Computed values

Compound  Space group  Case  experiment  Method  Remark  Result
Al$_{6}$CoGe$_{2}$(10$\bar{1}$0)  #189  slab thickness = 11.5 Å  -  r2SCAN+rVV10  -  theoretical band-gap energy 0.00 eV
Hg$_{2}$SeTe  #115  -  -  vdW-DF3-opt1  -  theoretical electronic gap between occupied and empty levels 0.000 eV
Al$_{4}$AuPt$_{3}$Y$_{2}$  #115  point defect $\mathrm{Pd_{Pt}}$ (4-fold site), 1 of 12 replaced  -  DFT (PBEsol)  -  substitutional energy 0.30 eV
PtTa$_{8}$(001)  #69  slab thickness = 20.5 Å  -  r2SCAN meta-GGA  -  surface energy σ 2.94 J m-2
InPdCa$_{2}$  #123  point defect $\mathrm{Pb_{In}}$, 1 of 8 replaced  -  r2SCAN+SOC  doubtful: it includes the strain energy of another functional's geometry  substitutional energy -0.28 eV
NaCl-type neptunium nitride  -  -  saturation moment per atom 0.7 μB (NaCl type)  DFT (PBEsol)  -  magnetic moment per atom 1.40 μ_B/atom
CuNiCoSi  #216  point defect $\mathrm{Mn_{Co}}$, 1 of 8 replaced  -  DFT (PBEsol)  -  lattice parameter a 5.530 Å; ⟨d⟩ from the doped site to its 8 NNs 2.399 Å; relative change in volume per atom 0.223 %
Au7AgIn6Sn2  Pmm2  Ga substituting for Sn (next to 2 Ag and 5 Au), 1 in 4  -  r2SCAN meta-GGA  -  D(E) averaged from about 0.4 eV below to about 0.4 eV above E$_{F}$ 0.311 states/eV per atom
Co$_{3}$W(100)  #59  slab thickness = 4.0 Å  -  DFT (PBEsol)  -  E$_{vac}$ − E$_{F}$ 5.10 eV
Bi$_{2}$SbTe(11$\bar{2}$0)  #166  slab thickness = 13.8 Å  -  HSE06 hybrid DFT  -  theoretical band-gap energy 0.00 eV
cadmium diarsenide  #98  point defect $\mathrm{Ca_{Cd}}$, 1 of 16 replaced  undoped CdAs2 (I4122): band gap 1.0 eV (298 K)  HSE06 hybrid DFT  -  theoretical widest gap in the density of states around E$_{F}$ 1.025 eV; theoretical electronic gap between occupied and empty levels 1.025 eV
InAg$_{2}$Ce  #225  point defect $\mathrm{Pb_{In}}$, 1 of 8 replaced  -  DFT (PBEsol)  -  lattice parameter a 7.015 Å; ⟨d⟩ from the doped site to its 8 NNs 3.121 Å; relative change in volume per atom 0.519 %
In$_{6}$P$_{2}$As$_{3}$Sb  #10  -  -  r2SCAN meta-GGA  -  lattice parameter a 6.931 Å; cell length b 4.002 Å; lattice constant c 9.995 Å
V$_{2}$MgO$_{4}$  #141  point defect $\mathrm{Au_{Mg}}$, 1 of 4 replaced  -  DFT-LDA  not the ground state  D(E) averaged from about 0.4 eV below to about 0.4 eV above E$_{F}$ 0.688 states/eV per atom; electron spin polarization in an energy window around E$_{F}$ 75.37 %; total spin moment m$_{s}$ of the cell 14.32 Bohr magnetons; largest on-site spin moment 1.705 Bohr magnetons
In$_{7}$P$_{4}$As$_{2}$Sb  #44  -  -  HSE06 hybrid DFT  -  theoretical widest gap in the density of states around E$_{F}$ 0.607 eV; theoretical electronic gap between occupied and empty levels 0.607 eV
AlGaCa$_{6}$  -  thin (100)-oriented layer, thickness ≈ 13 Å, indexed as {110} in the underlying tetragonal cell, Zn substituted for the outermost Al  -  HSE06 hybrid DFT  -  E$_{vac}$ − E$_{F}$ 2.91 eV
ZnW$_{2}$Ti$_{3}$  -  thin (110)-oriented layer, film thickness ~9 Å  -  BLYP  -  D(E) averaged from about 0.2 eV below to about 0.2 eV above E$_{F}$ 1.294 states/eV per atom
Co$_{3}$FeMn$_{6}$Ge$_{6}$  #149  -  -  DFT (PBEsol)  -  magnetic moment per atom 1.22 μ_B/atom
Ga$_{4}$AgIr$_{3}$Sr$_{2}$  #115  neutral point defect $\mathrm{V_{Ir}}$ (4-fold site), 30 atoms per supercell, pure elements as reference  -  r2SCAN+D3(BJ)  doubtful: it includes the strain energy of another functional's geometry  ΔE$_{f}$ 1.24 eV
NbRuO$_{4}$(110)  #109  slab thickness = 9.6 Å  -  SOGGA  -  magnetic moment per atom 0.11 μ_B/atom
In$_{3}$Y$_{4}$Mg  -  thin (100)-oriented layer, thickness ≈ 10 Å, indexed as {110} in the underlying cubic cell, Pb substituted for the outermost In  -  DFT (PBEsol)  -  D(E) averaged from about 0.2 eV below to about 0.2 eV above E$_{F}$ 0.840 states/eV per atom
Ni$_{3}$IrSe$_{8}$  -  neutral point defect $\mathrm{V_{Se}}$ (next to 3 Ni) in a sheet, supercell size: 36 atoms  -  HSE06 hybrid DFT  doubtful  E$_{vac}$ − E$_{F}$ 5.64 eV
Fe$_{8}$Ta$_{3}$Mg  #156  neutral point defect $\mathrm{V_{Fe}}$ (site 2 of 4), 36 atoms per supercell, pure elements as reference  -  DFT (PBEsol)  doubtful: the cells may be in different spin or electronic states, so their differences needn't come from the stated change  ΔE$_{f}$ 2.50 eV
Pt$_{7}$Hf(100)  #139  slab thickness = 5.9 Å  -  r2SCAN+SOC  -  E$_{vac}$ − E$_{F}$ 5.22 eV
Pd$_{7}$Sr$_{3}$Si$_{2}$  #12  point defect $\mathrm{Bi_{Si}}$, 1 of 6 replaced  -  PET-OMat-S (machine-learned potential)  -  substitutional energy 2.11 eV
Cd$_{3}$Mg$_{3}$S$_{4}$Te$_{2}$  #8  neutral point defect $\mathrm{V_{Te}}$ (next to 3 Cd and 1 Mg), 36 atoms per supercell, pure elements as reference  -  BLYP  doubtful: it includes the strain energy of another functional's geometry  ΔE$_{f}$ 0.78 eV
Zn5Se2Te3  Imm2  neutral Zn vacancy (next to 3 Se and 1 Te), 30-atom cell, from the pure elements  -  HSE06 hybrid DFT  doubtful: it includes the strain energy of another functional's geometry  ΔE$_{f}$ 3.67 eV
K2AgVS4  C2/c  neutral V-on-Ag antisite, 32-atom cell, from the pure elements  -  DFT (PBEsol)  doubtful: it relaxed to a cell whose proportions differ from the given one's by over 8%  ΔE$_{f}$ -1.30 eV
BaSiTe3  P-1  (100) surface, 22.6 Å film  -  MACE-MPA-0+D3(BJ) (machine-learned potential)  -  surface energy σ 0.27 J m-2
MnK$_{2}$H$_{6}$(110)  #225  slab thickness = 8.6 Å  -  MS0  -  electron affinity (EA) 2.80 eV
ditantalum silicide  #140  point defect $\mathrm{Pt_{Si}}$, 1 of 8 replaced  -  r2SCAN-L  -  D(E) averaged from about 0.4 eV below to about 0.4 eV above E$_{F}$ 0.579 states/eV per atom
B$_{5}$N$_{2}$P$_{2}$As  #119  point defect $\mathrm{Al_{B}}$ (next to 2 N), 1 of 25 replaced  -  DFT (PBEsol)  -  substitutional energy -0.15 eV